{"formula": "Cu₄MgP₂", "sg": "P4₂/mnm, tetragonal", "case": "-0.8% biaxial strain in the (001) plane", "xc": "SevenNet-0 (machine-learned potential)", "strain energy [meV per atom]": 0.680, "mean biaxial stress (tension positive) [GPa]": -1.028}
{"formula": "Ga2Al3P3As2", "sg": "R3m", "case": "-0.5% biaxial strain in the (0001) plane", "xc": "r2SCAN", "strain energy [meV per atom]": 0.643, "mean biaxial stress (tension positive) [GPa]": -0.972}
{"formula": "AlPtTa", "sg": "F4̄3m, cubic", "case": "-3.6% uniaxial strain along [110]", "xc": "r2SCAN", "strain energy [meV per atom]": 17.52, "uniaxial tensile stress (negative in compression) [GPa]": -8.219}
{"formula": "O1-nickel dioxide", "sg": "P3̄m1, trigonal", "case": "-1.6% uniaxial strain along [1-100]", "xc": "rVV10", "remark": "doubtful: it relaxed to a cell whose proportions differ from the given one's by over 8%", "strain energy [meV per atom]": 2.468, "uniaxial tensile stress (negative in compression) [GPa]": -4.818}
{"formula": "S₂Se₃TeZn₆", "sg": "P1, triclinic", "case": "+1.5% uniaxial strain along [001]", "xc": "PBEsol", "strain energy [meV per atom]": 1.244, "uniaxial tensile stress (negative in compression) [GPa]": 1.214}
{"formula": "Ga₂SiTe", "sg": "I4̄2d, tetragonal", "case": "+2% uniaxial strain along [001]", "xc": "PBEsol", "strain energy [meV per atom]": 2.041, "uniaxial tensile stress (negative in compression) [GPa]": 1.305}
{"formula": "CdI2-type SiS2", "sg": "P-3m1", "case": "-0.5% uniaxial strain along [11-20]", "xc": "PBEsol+D3(BJ)", "strain energy [meV per atom]": 0.283, "uniaxial tensile stress (negative in compression) [GPa]": -1.099}
{"formula": "Cd₃Hg₃Se₅Te", "sg": "P3m1, trigonal", "case": "-1% biaxial strain in the (10-10) plane", "xc": "r2SCAN", "strain energy [meV per atom]": 1.073, "mean biaxial stress (tension positive) [GPa]": -0.604}
{"formula": "CGeSi₂", "sg": "Pmm2, orthorhombic", "case": "-1.5% uniaxial strain along [010]", "xc": "r2SCAN", "remark": "doubtful", "strain energy [meV per atom]": 2.250}
{"formula": "As₃Ga₅InSb₃", "sg": "P3m1, trigonal", "case": "+2.4% biaxial strain in the (0001) plane, other dimensions held", "xc": "PBEsol", "remark": "doubtful: two programs disagree under PBEsol", "strain energy [meV per atom]": 12.53}
{"formula": "ordered W₀.₂₅Mo₀.₇₅Se₂", "sg": "P6̄m2, hexagonal", "case": "+1.5% uniaxial strain along [11-20], other dimensions held", "xc": "rVV10", "strain energy [meV per atom]": 2.370, "uniaxial tensile stress (negative in compression) [GPa]": 2.324}
{"formula": "CaPd2Sn", "sg": "R-3m", "case": "+1.5% uniaxial strain along [1-100]", "xc": "PET-OMat-S (machine-learned potential)", "strain energy [meV per atom]": 1.666, "uniaxial tensile stress (negative in compression) [GPa]": 1.605}
{"formula": "hcp titanium", "case": "+0.5% biaxial strain in the (10-10) plane", "xc": "GFN1-xTB (tight binding)", "strain energy [meV per atom]": 1.242, "mean biaxial stress (tension positive) [GPa]": 1.173}
{"formula": "Cl₃InK", "sg": "R3, rhombohedral", "case": "-0.5% biaxial strain in the (0001) plane", "xc": "r2SCAN", "strain energy [meV per atom]": 0.088, "mean biaxial stress (tension positive) [GPa]": -0.102}
{"formula": "ordered Sc₀.₅Al₀.₅N", "sg": "C2/m, monoclinic", "case": "+2% uniaxial strain along [100], other dimensions held", "xc": "PET-OMAD-S (machine-learned potential)", "strain energy [meV per atom]": 5.683, "uniaxial tensile stress (negative in compression) [GPa]": 9.219}
{"formula": "alpha-quartz SiO2", "sg": "P3221", "case": "+4.5% shear strain between [1-100] and [0001]", "xc": "r2SCAN", "strain energy [meV per atom]": 4.927, "shearing stress [GPa]": 2.830}
{"formula": "BrHORb₂", "sg": "P2₁/m, monoclinic", "case": "+0.5% uniaxial strain along [001]", "xc": "PBEsol", "strain energy [meV per atom]": 0.046, "uniaxial tensile stress (negative in compression) [GPa]": 0.116}
{"formula": "CuPt₂W", "sg": "P4/mmm, tetragonal", "case": "+1.5% biaxial strain in the (100) plane", "xc": "PET-OMAD-S (machine-learned potential)", "strain energy [meV per atom]": 7.517, "mean biaxial stress (tension positive) [GPa]": 5.546}
{"formula": "ordered Si₀.₅Ge₀.₅", "sg": "R3̄m, rhombohedral", "case": "-1.5% biaxial strain in the (0001) plane", "xc": "WC", "strain energy [meV per atom]": 6.115, "mean biaxial stress (tension positive) [GPa]": -3.080}
{"formula": "Al₄MgSr", "sg": "P6/mmm, hexagonal", "case": "-1% uniaxial strain along [11-20]", "xc": "rVV10", "remark": "doubtful: the k-mesh, or the interpolation on it, may be too coarse", "strain energy [meV per atom]": -0.028, "uniaxial tensile stress (negative in compression) [GPa]": 0.107}
{"formula": "ordered Cd₀.₆Hg₀.₄S₀.₈Te₀.₂", "sg": "Imm2, orthorhombic", "case": "-3% biaxial strain in the (100) plane", "xc": "PET-MAD-S 1.6 (machine-learned potential)", "strain energy [meV per atom]": 11.65, "mean biaxial stress (tension positive) [GPa]": -2.209}
{"formula": "InKO₂", "sg": "P6₃/mmc, hexagonal", "case": "-1% biaxial strain in the (11-20) plane", "xc": "r2SCAN", "strain energy [meV per atom]": 1.765, "mean biaxial stress (tension positive) [GPa]": -1.979}
{"formula": "rock-salt CaO", "sg": "Fm-3m", "case": "+1.6% biaxial strain in the (111) plane, other dimensions held", "xc": "rigid-ion Morse (force field)", "strain energy [meV per atom]": 5.615, "mean biaxial stress (tension positive) [GPa]": 3.975}
{"formula": "LiNbO3-type zinc metatitanate", "sg": "R3c, rhombohedral", "case": "+0.8% uniaxial strain along [1-100]", "xc": "r2SCAN", "strain energy [meV per atom]": 0.470, "uniaxial tensile stress (negative in compression) [GPa]": 1.823}
{"formula": "BiPSc₂", "sg": "P6₃/mmc, hexagonal", "case": "+1% biaxial strain in the (11-20) plane", "xc": "PET-OMAD-S (machine-learned potential)", "strain energy [meV per atom]": 1.510, "mean biaxial stress (tension positive) [GPa]": 1.107}
{"formula": "ordered MgSe₀.₅Te₀.₅", "sg": "P3m1, trigonal", "case": "+6.75% shear strain between [0001] and [1-100]", "xc": "PBEsol", "strain energy [meV per atom]": 4.568, "shearing stress [GPa]": 0.718}
{"formula": "carbon", "sg": "Fd3̄m, cubic", "case": "+1.2% biaxial strain in the (110) plane", "xc": "SCC-DFTB (tight binding)", "strain energy [meV per atom]": 6.983, "mean biaxial stress (tension positive) [GPa]": 16.12}
{"formula": "Sn5S2Te3", "sg": "Cm", "case": "+2% biaxial strain in the (001) plane", "xc": "PBEsol", "strain energy [meV per atom]": 3.926, "mean biaxial stress (tension positive) [GPa]": 1.066}
{"formula": "ClLi₄N", "sg": "R3̄m, rhombohedral", "case": "+1% biaxial strain in the (0001) plane", "xc": "PET-OMat-S (machine-learned potential)", "strain energy [meV per atom]": 0.849, "mean biaxial stress (tension positive) [GPa]": 1.048}
{"formula": "CGe₅Si₂", "sg": "P3m1, trigonal", "case": "+1.5% uniaxial strain along [11-20]", "xc": "SevenNet-0 (machine-learned potential)", "strain energy [meV per atom]": 0.774, "uniaxial tensile stress (negative in compression) [GPa]": 0.883}
{"formula": "anatase titania", "sg": "I4₁/amd, tetragonal", "case": "+0.5% uniaxial strain along [110]", "xc": "PET-MAD-S 1.6 (machine-learned potential)", "strain energy [meV per atom]": 0.146, "uniaxial tensile stress (negative in compression) [GPa]": 0.826}
{"formula": "zinc-blende magnesium selenide", "sg": "F4̄3m, cubic", "case": "-1.2% biaxial strain in the (111) plane", "xc": "TM", "strain energy [meV per atom]": 2.084, "mean biaxial stress (tension positive) [GPa]": -1.073}